- N on O's site in a stack of monoclinic HfO2(010) between W(110) electrodes, 9.8 Å from the electrode's outer plane at interface 1, in the monoclinic HfO2, at a site bonded to 3 Hf, 9.4×10¹³ per cm²: DFT-r2SCAN (remark: one site in one model) charge state at the electrode's Fermi level -1 e, number of Bader electrons that the electrode gains from the defect -0.25, Bader charge of the N atom -1.66 e, length of the N atom's shortest bond, to Hf 1.98 Å
- β-Si3N4(0001) substrate with reactive-site densities of 6.0 NH2/nm² and 6.0 NH/nm², reaction N-SiH3* + NH3 → N-SiH2(NH2)* + H2 (co-reactant's ligand exchange; following N-H* + SiH3(NiPr2) → N-SiH3* + HNiPr2; the grafted Si is bonded to one NH of the surface), 1.50 nm² cell: ωB97M-V//r²SCAN+rVV10 with a CCSD(T) cluster correction (remark: not checked against measurements) adsorption energy before reaction (negative if bound) -0.25 eV, reaction energy (from the separated reactants to the separated products) -0.49 eV, reaction energy (from the separated reactants to the adsorbed products, before desorption) -0.56 eV, desorption energy of the gaseous product 0.07 eV
- amorphous In-Zn oxide (In:Zn = 2:1), O atom (bonded to 3 In and 1 Zn at 1.96 to 2.56 Å), defect-free, quenched sample 2: DFT-r2SCAN (remark: such values missed their lab check; a learned potential made the glass) quadrupole coupling C_Q of ¹⁷O 2.27 MHz, field-gradient asymmetry η 0.44
- hydroxylated α-Al2O3(0001), with 15.3 bridging OH per nm², C atom (bonded to 3 F and C) of intact adsorbed CF3COOH, coverage 0.73 per nm²: HSE06 ΔSCF on r²SCAN+rVV10 geometries (remark: its lab check passed, but had no case like this; partly dissociated, with a bond stretched by over 18%) core-level C 1s binding energy (from the vacuum level of the adsorbate-free surface, calibrated to one measured line) 297.14 eV
- the gas-phase dissociative ionization e⁻ + Pt(CO)2(PF3) → Pt(CO)2 + PF3⁺ + 2 e⁻: PBE0-D3(BJ)//ωB97X-D3(BJ) (remark: not checked against measurements) thermochemical threshold energy at 0 K 12.31 eV
- ferroelectric orthorhombic ZrO2, vanadium atom occupying a Zr lattice site: DFT-r2SCAN local moment on the V atom (charge -2, in its PAW sphere) 2.52 μB
- InGaZnO4 (amorphous), reaction Zn-O + HF → Zn-F + H-O of one molecule with one Zn-O bond, at one 1.99 Å bond picked for a low product, with the attacked Zn bonded to 4 O, and the leaving O to 1 Ga, 1 Zn and 1 In at angles of 100° and 116° to the bond: r²SCAN+rVV10 (remark: a learned potential made the glass; the molecule falls apart with no barrier) calculated gap of the cell at Γ (in the product) 1.53 eV
- OH-terminated α-cristobalite SiO2(101) bearing 4.9 single Si–OH groups per square nanometer, In atom (bonded to 3 Cl, and to O of the surface) of intact adsorbed InCl3, coverage 0.61 per nm²: HSE06 ΔSCF on r²SCAN+rVV10 geometries (remark: not checked against measurements) core-level In 3d5/2 binding-energy shift (relative to In bonded to 3 Cl in gaseous InCl3) -1.45 eV
- hydroxylated monoclinic HfO2(-111), with 2.3 terminal OH and 2.3 bridging OH per nm², band of the antisymmetric Hf-O stretch of O bonded to three Hf (mixed with the antisymmetric Hf-O stretch of O bonded to two Hf; one mode per cell) at the reacting site after the step O-H* + O-HfCl3* → (O)2HfCl2* + HCl (earlier: HfCl4 binds at O-H and loses Cl as HCl), 1.3 nm² cell: DFT-PBEsol (remark: such values missed their lab check in r2SCAN+rVV10; the product may have lower forms; less sure, as it couples to atoms that were held) harmonic wavenumber 703 cm-1
- the gas-phase dissociative electron attachment e⁻ + SiFCl → SiF + Cl⁻: ωB97M-V//ωB97X-D3(BJ) (remark: not checked against measurements) thermochemical threshold energy at 0 K 1.16 eV
- elementary step MoF6* + H* → MoF5* + HF* on Mo(111): optB88-vdW//rev-vdW-DF2 (remark: this method puts whole depositions too far uphill) reaction energy (each species adsorbed separately) -0.62 eV
- GaF3(01-12) slab at its fivefold-coordinated site, reaction GaI2* + F* + HI(g) → GaI3* + HF(g) at a top Ga atom (originally bonded to 5 F), 2.01 nm² cell: RPBE//r²SCAN+rVV10 (remark: not checked against measurements; a state may be metastable) reaction energy of the ligand's uptake -0.43 eV
- host-network oxygen near the interface of a-In3GaZn2O8 covered by a-HfO2, 2.5 Å into the amorphous In3GaZn2O8 from interface 1, total charge +1, reaction: O-H → H on another O, sought towards the channel's middle: DFT-r2SCAN (remark: one path at one site in one model; not checked against measurements) forward barrier 0.29 eV, reverse barrier 0.87 eV, reaction energy (final less initial state) -0.59 eV
- Co (P6_3/mmc, No. 194), migration of the O interstitial, ferromagnetic, in the fastest direction, nearly isotropic, under 1 bar each of H2O and H2, as if the solution stayed dilute and no compound formed: PBEsol + harmonic transition-state theory on rescaled RPBE geometries and vibrations (remark: the same calculation in RPBE missed its lab check on diffusivities) log10 of the permeability in atoms/(m s) (100 °C) -24.9, log10 of the permeability in atoms/(m s) (400 °C) -4.6, log10 of the permeability in atoms/(m s) (800 °C) 4.9
- bare TiN(100) versus amorphous Al2O3 with 7.2 OH per nm², initial uptake of bis(tert-butylimido)bis(dimethylamido)molybdenum after the inhibitor butanal (100 Pa; a full layer wherever it stays), precursor at 10 Pa: transition-state theory on optB88-vdW//r²SCAN+rVV10 (no better than guessing on published processes) (remark: r2SCAN+rVV10 missed its lab check on sticking probabilities; first steps on ideal surfaces, not a film's selectivity; one patch of a glass that a learned potential made; the slab has a lower form; this approach missed its lab check on selectivity; uptake on Al2O3 is rough; uptake on TiN(100) is rough) log10 of the uptake rate on TiN(100) over that on Al2O3 (150 °C) -54.9, log10 of the uptake rate on TiN(100) over that on Al2O3 (250 °C) -46.5, log10 of the uptake rate on TiN(100) over that on Al2O3 (350 °C) -40.7
- 2H-AlN, As atom occupying an Al lattice site (As_Al), charge -3, spin 1/2, about C1 symmetry, nucleus: Al with 4 N at 1.87 to 1.95 Å and 1 As at 2.52 Å, 2.52 Å from the atom with the most spin: r²SCAN on HSE06 geometries (remark: this charge is never the stable one) quadrupole coupling eQVzz/h of ²⁷Al -4.29 MHz, net spin on the atom (in its Voronoi cell) 0.089 electrons
- the aqueous cleavage of the Si-O bond of Si(OSiH3)2(OH)-OSiH3 (a cluster model of SiO2) by acid hydrolysis with H3O⁺, 3 further explicit waters, etchant at 1 mol/L, associative path: ωB97M-V/SMD//B3LYP-D4 (remark: this method missed its lab check; the change with temperature is unreliable; probably too high, as the hydronium must stay beside the bond) Gibbs energy barrier at 80 °C (largest rise from the reactants or any minimum reached first) 100.0 kJ/mol, log10 of the Eyring rate per bond in s⁻¹ (80 °C, 1 mol/L of etchant) -1.9, Gibbs energy barrier at 160 °C (largest rise from the reactants or any minimum reached first) 116.9 kJ/mol, log10 of the Eyring rate per bond in s⁻¹ (160 °C, 1 mol/L of etchant) -1.1
- gas-phase dissociative ionization e⁻ + TiCp2Cl2 → TiCpCl2 + Cp⁺ + 2 e⁻: r²SCAN-D4//ωB97X-D3(BJ) (remark: not checked against measurements) thermochemical threshold energy at 0 K 10.54 eV
- amorphous In-Ga-Zn oxide (In:Ga:Zn = 10:1:1), O atom (bonded to 4 In; 3.06 Å from the defect) at an O vacancy (charge 0; the missing O was bonded to 4 In; nearest metals In at 1.9 Å, In at 2.1 Å, In at 2.3 Å, In at 2.3 Å and In at 3.4 Å): DFT-r2SCAN (remark: not checked against measurements; a learned potential made the glass; with the core hole its sign may differ) initial-state O 1s binding-energy shift (relative to its element's mean in the defect-free film) 0.32 eV, initial-state O 1s binding-energy shift (relative to the same atom without the defect) 0.14 eV
- Si-doped polar orthorhombic ZrO2 (Pca2₁) with Si on 6.25% of cation sites, (111) film at -1% biaxial strain, one quasi-random Zr30Si2O64 cell, single domain, axis 1 the long one and 3 along the polarization as counted from fluorite: DFT-r2SCAN (remark: not checked against measurements; the polar phase is strongly distorted) elastic constant C44 75 GPa, elastic constant C55 30 GPa, elastic constant C66 85 GPa
- hydroxylated rutile SnO2(110), with 4.7 terminal OH and 4.7 bridging OH per nm², reaction O-H* + SiMe3(NMe2) → O-SiMe3* + HNMe2 (SiMe3(NMe2) = (dimethylamino)trimethylsilane), 1.29 nm² cell, gas at 10 Pa: transition-state theory on HSE06-D3(BJ)//r²SCAN+rVV10 (remark: r2SCAN+rVV10 missed its lab check on sticking probabilities; a lower path may exist; a lower, reacted state exists; sensitive to the slab's thickness) log10 of the net rate per site in s⁻¹, ignoring competing reactions (150 °C) -3.0, log10 of the net rate per site in s⁻¹, ignoring competing reactions (250 °C) -2.9, log10 of the net rate per site in s⁻¹, ignoring competing reactions (350 °C) -2.8, log10 of the net rate per site in s⁻¹, ignoring competing reactions (450 °C) -2.7
- gaseous MoO2I, name: iododioxomolybdenum: PBE0-D3(BJ)//ωB97X-D3(BJ) (remark: not checked against measurements) vertical ionization energy 9.24 eV, adiabatic ionization energy 8.98 eV, adiabatic electron affinity 2.68 eV
- H-passivated Si(100)-2×1 with each dimer atom bonded to one H, reaction Si-H* + MoO2Cl2 → Si-Cl* + MoHO2Cl, 1.18 nm² cell: rev-vdW-DF2//r²SCAN+rVV10 (remark: r2SCAN+rVV10 missed its lab check on barriers; a lower, reacted state exists) activation barrier (from the adsorbed state) 0.93 eV
- initially bare Si0.5Ge0.5(100), with buckled dimers (p(2×2)), after adsorbing 4.9 HF per nm², 1.23 nm² cell: r²SCAN+rVV10 (remark: a rebuilt layer, which a real surface needn't reach; one random arrangement of the alloy) mean Bader charge before the modification (surface Si bonded to 1 H of the added atoms) 0.06 e, mean Bader charge after the modification (surface Si bonded to 1 H of the added atoms) 0.81 e, mean length of the intact back bonds to Ge, Si before the modification (surface Si bonded to 1 H of the added atoms) 2.370 Å, mean length of the intact back bonds to Ge, Si after the modification (surface Si bonded to 1 H of the added atoms) 2.380 Å